First-principles data

DFT-PBEsol predicts that the (100) surface of WGeSi (C2/m) (8.0 Å film) has a γ<sub>surf</sub> of 2.2 J/m2.

MACE-MPA-0 (machine-learned potential) gives a (11-20) slab of zirconium titanium niobium nitride (ZrTi<sub>2</sub>NbN<sub>4</sub>) (R3m) (t<sub>film</sub> = 4.6 Å) a γ<sub>surf</sub> of 2.4 J/m2.

DFT-PBE gives the (11-20) surface of Tl3Cl2I (P-6m2) (4.6 Å film) a γ<sub>surf</sub> of 0.1 J/m2.

DFT-PBE predicts that a (11-20) slab of Ta<sub>2</sub>AsP (P-6m2) (t<sub>film</sub> = 6.7 Å) has a γ<sub>surf</sub> of 2.2 J/m2.

revPBE+D3(BJ) predicts that a (0001) slab of beta-germanium nitride (t<sub>film</sub> = 7.7 Å) (remark: doubtful: it includes the strain energy of another functional's geometry) has a γ<sub>surf</sub> of 2.3 J/m2.

PET-MAD-S 1.6 (machine-learned potential) gives a (110) slab of titanium tantalum silicide (TiTaSi<sub>4</sub>) (C2/m) (t<sub>film</sub> = 3.4 Å) a γ<sub>surf</sub> of 2.1 J/m2.

DFT-PBEsol gives the (11-20) surface of Hf2CN (R-3m) (8.0 Å film) a γ<sub>surf</sub> of 3.5 J/m2.

MACE-MPA-0 (machine-learned potential) gives a (10-10) slab of zirconium tantalum carbide (ZrTa<sub>2</sub>C<sub>3</sub>) (P-3m1) (t<sub>film</sub> = 11.0 Å) a γ<sub>surf</sub> of 3.4 J/m2.

DFT (LDA) predicts that a (111) slab of palladium (Pd) (t<sub>film</sub> = 13.4 Å) (remark: doubtful: it includes the strain energy of another functional's geometry) has a γ<sub>surf</sub> of 1.9 J/m2. When Pd (fcc, Fm-3m) is measured, the mean surface energy is 2.1 J/m².

DFT-PBE predicts that the (100) surface of Cd3SSe2 (Imm2) (8.6 Å film) has a γ<sub>surf</sub> of 0.3 J/m2.

PET-OMAD-S (machine-learned potential) gives a (100) slab of intermetallic Al<sub>3</sub>Sn (I4/mmm) (t<sub>film</sub> = 10.6 Å) a γ<sub>surf</sub> of 0.7 J/m2.

DFT-PBE predicts that a (11-20) slab of SnPb<sub>4</sub>SeTe<sub>4</sub> (R3m) (t<sub>film</sub> = 9.1 Å) has a γ<sub>surf</sub> of 0.2 J/m2.

DFT-PBEsol gives a (110) slab of zinc-blende tantalum carbide (t<sub>film</sub> = 8.5 Å) a γ<sub>surf</sub> of 2.5 J/m2. When TaC (phase not stated) is measured, the mean surface energy is 1.29 J/m² (1373 K).

DFT-PBE predicts that the (110) surface of CaMgGe (F-43m) (9.6 Å film) has a γ<sub>surf</sub> of 0.7 J/m2.

EAM (force field) predicts that a (110) slab of B2 PdMg (t<sub>film</sub> = 4.5 Å) has a γ<sub>surf</sub> of 0.5 J/m2.

Buckingham (force field) predicts that the (001) surface of TiO2-II (Pbcn) (7.4 Å film) has a γ<sub>surf</sub> of 1.9 J/m2. Experiment gives TiO2 (rutile, P42/mnm) a mean surface energy of 2.2 J/m² (anhydrous surface).

DFT-r2SCAN predicts that a (100) slab of trirutile Bi<sub>2</sub>MgO<sub>6</sub> (t<sub>film</sub> = 4.9 Å) has a γ<sub>surf</sub> of 1.2 J/m2.

DFT-PBEsol predicts that the (11-20) surface of K2PtC2 (P-3m1) (7.6 Å film) has a γ<sub>surf</sub> of 0.4 J/m2.

EAM (force field) gives a (111) slab of intermetallic TaAg<sub>3</sub> (Pm-3m) (t<sub>film</sub> = 9.6 Å) a γ<sub>surf</sub> of 0.8 J/m2.

PET-OMat-S (machine-learned potential) gives the (11-20) surface of Ge3Si3C2 (P3m1) (8.4 Å film) a γ<sub>surf</sub> of 0.4 J/m2.

revPBE predicts that a (10-10) slab of magnesium cadmium selenide (MgCd<sub>2</sub>Se<sub>3</sub>) (P6<sub>3</sub>mc) (t<sub>film</sub> = 11.3 Å) (remark: doubtful: it includes the strain energy of another functional's geometry) has a γ<sub>surf</sub> of 0.3 J/m2.

DFT-PBEsol predicts that a (001) slab of intermetallic FeNi<sub>2</sub> (P2/m) (t<sub>film</sub> = 18.1 Å) has a γ<sub>surf</sub> of 2.5 J/m2.

SevenNet-0 (machine-learned potential) gives the (11-20) surface of CoNiSi4 (R-3m) (9.4 Å film) a γ<sub>surf</sub> of 1.0 J/m2.

PET-MAD-S 1.6 (machine-learned potential) predicts that a (100) slab of hafnium titanium silicide (HfTiSi<sub>2</sub>) (Pmn2<sub>1</sub>) (t<sub>film</sub> = 7.4 Å) has a γ<sub>surf</sub> of 2.0 J/m2.